{"compound": "ZrCo2", "space_group": "Fd-3m", "method": "DFT (LDA)", "density of states within about 0.2 eV of the Fermi level [states/eV per atom]": 1.229}
{"compound": "ZnAl", "space_group": "Cmmm", "method": "DFT (LDA)", "density of states within about 0.2 eV of the Fermi level [states/eV per atom]": 0.355, "mean Fermi velocity [10⁵ m/s]": 13.49}